[a relaxation time of 10 fs in r2SCAN with spin-orbit coupling] α-palladium dichloride, temperature: 600, doping: 21: peak power factor with electrons at 600 K for 10 fs = 48.2 μW/(cm K²), peak power factor with holes at 600 K for 10 fs = 39.2 μW/(cm K²)
[a relaxation time of 10 fs in r2SCAN with spin-orbit coupling] potassium gold telluride (KAuTe) [Cmcm], temperature: 600, doping: 20: peak power factor with electrons at 600 K for 10 fs = 16.5 μW/(cm K²), peak power factor with holes at 600 K for 10 fs = 27.1 μW/(cm K²)